First-principles data

S1 Sb1 Sc1 Te2 in #160, two-dimensional crystal, 2 layers thick / LDA (VWN) / density of states at the Fermi level 0.200 states/eV per atom
(010) Ca1 Si2 Zr1 surface in #38, 4.1 Å thin film / DFT (PBE) (remark: doubtful) / density of states at the Fermi level 1.004 states/eV per atom
(110) Ge1 Si1 W1 surface in #107, 13.9 Å thin film / optB86b-vdW / density of states at the Fermi level 0.624 states/eV per atom
TiSnS2Se2 in Pm / PBE+D3(BJ) / density of states at the Fermi level 0.209 states/eV per atom / shear modulus (Hill average) 18.15 GPa / Young's modulus (Hill average) 46.07 GPa
(100) Ag1 Si4 surface in #69, 9.8 Å thin film / SCC-DFTB (tight binding) / density of states at the Fermi level 0.157 states/eV per atom
W2Re in Fmmm, (001) surface, 13.2 Å film / DFT (PBEsol) / density of states at the Fermi level 0.904 states/eV per atom
(100) Al2 Ga1 Pt1 Ru2 surface in #65, 8.5 Å thin film / DFT-LDA / density of states at the Fermi level 0.554 states/eV per atom
(001) Al9 Ir2 surface in #14, 8.7 Å thin film / r2SCAN meta-GGA (remark: doubtful) / density of states at the Fermi level 0.411 states/eV per atom